DFT results

According to DFT (r2SCAN), Mo2C8O2NCl4 (space group Cmmm) has a spectral width of the transparent region above the lowest plasmon frequency of 0.43 eV, an energy width of the hyperbolic regime of 2.02 eV, a chroma of 22, a CIE L* of 60, an a* value of 10 and a CIELAB yellow-blue coordinate b* of 20.

According to DFT (r2SCAN), BaLaO2 (space group I4_1/amd) has a spectral width of the transparent region above the lowest plasmon frequency of 0.00 eV, an energy width of the hyperbolic regime of 0.00 eV, a chroma of 38, a CIE L* of 51, an a* value of 31 and a CIELAB yellow-blue coordinate b* of 22.

According to DFT (r2SCAN), BaSr2Hf6N9 (space group P63/mmc) has a spectral width of the transparent region above the lowest plasmon frequency of 0.00 eV, an energy width of the hyperbolic regime of 0.00 eV, a chroma of 34, a CIE L* of 34, an a* value of 26 and a CIELAB yellow-blue coordinate b* of -22.

At the DFT (r2SCAN) level, Mg3WON3 (space group Pm-3m) shows a spectral width of the transparent region above the lowest plasmon frequency of 0.47 eV, an energy width of the hyperbolic regime of 0.00 eV, a chroma of 27, a CIE L* of 39, an a* value of -8 and a CIELAB yellow-blue coordinate b* of -25.

According to DFT (r2SCAN), Y4TaN5 (space group C2/m) has a spectral width of the transparent region above the lowest plasmon frequency of 0.55 eV, an energy width of the hyperbolic regime of 0.00 eV, a chroma of 43, a CIE L* of 48, an a* value of 43 and a CIELAB yellow-blue coordinate b* of 2.

According to DFT (r2SCAN), CaY3O2N2 (space group I4/mmm) has a spectral width of the transparent region above the lowest plasmon frequency of 1.06 eV, an energy width of the hyperbolic regime of 0.00 eV, a chroma of 53, a CIE L* of 28, an a* value of 51 and a CIELAB yellow-blue coordinate b* of -15.

At the DFT (r2SCAN) level, NbS4 (space group P4/mcc) shows a spectral width of the transparent region above the lowest plasmon frequency of 0.19 eV, an energy width of the hyperbolic regime of 0.61 eV, a chroma of 6, a CIE L* of 63, an a* value of 3 and a CIELAB yellow-blue coordinate b* of -4.

At the r2SCAN+rVV10 level, KB4N4 (space group R3m) shows a spectral width of the transparent region above the lowest plasmon frequency of 3.49 eV, an energy width of the hyperbolic regime of 0.77 eV, a chroma of 11, a CIE L* of 46, an a* value of 2 and a CIELAB yellow-blue coordinate b* of 11.

According to DFT (r2SCAN), SrPtBi (space group F-43m) has a spectral width of the transparent region above the lowest plasmon frequency of 0.00 eV, an energy width of the hyperbolic regime of 0.00 eV, a chroma of 13, a CIE L* of 70, an a* value of -4 and a CIELAB yellow-blue coordinate b* of -12.

At the DFT (r2SCAN) level, NaIn2S3 (space group P-3m1) shows a spectral width of the transparent region above the lowest plasmon frequency of 1.14 eV, an energy width of the hyperbolic regime of 1.09 eV, a chroma of 4, a CIE L* of 49, an a* value of -1 and a CIELAB yellow-blue coordinate b* of -3.

According to DFT (r2SCAN), Ba2C6F3 (space group P-3m1) has a spectral width of the transparent region above the lowest plasmon frequency of 1.18 eV, an energy width of the hyperbolic regime of 2.01 eV, a chroma of 82, a CIE L* of 71, an a* value of 11 and a CIELAB yellow-blue coordinate b* of 82.

At the r2SCAN+rVV10 level, Ba4Bi3TeO12 (space group R-3) shows a spectral width of the transparent region above the lowest plasmon frequency of 0.29 eV, an energy width of the hyperbolic regime of 0.28 eV, a chroma of 9, a CIE L* of 48, an a* value of -2 and a CIELAB yellow-blue coordinate b* of -8.

According to DFT (r2SCAN), K3IrB (space group P4/nmm) has a spectral width of the transparent region above the lowest plasmon frequency of 0.00 eV, an energy width of the hyperbolic regime of 0.00 eV, a chroma of 45, a CIE L* of 71, an a* value of -10 and a CIELAB yellow-blue coordinate b* of 43.

According to r2SCAN+rVV10, In3SeS3 (space group R3m) has a spectral width of the transparent region above the lowest plasmon frequency of 0.90 eV, an energy width of the hyperbolic regime of 0.97 eV, a chroma of 12, a CIE L* of 52, an a* value of 3 and a CIELAB yellow-blue coordinate b* of -11.

At the r2SCAN+rVV10 level, LiCu2ZnTe4 (space group I-42m) shows a spectral width of the transparent region above the lowest plasmon frequency of 0.00 eV, an energy width of the hyperbolic regime of 0.00 eV, a chroma of 39, a CIE L* of 51, an a* value of 21 and a CIELAB yellow-blue coordinate b* of 33.

At the DFT (r2SCAN) level, Rb4K4Pt (space group I4/m) shows a spectral width of the transparent region above the lowest plasmon frequency of 0.00 eV, an energy width of the hyperbolic regime of 0.00 eV, a chroma of 25, a CIE L* of 65, an a* value of 15 and a CIELAB yellow-blue coordinate b* of 20.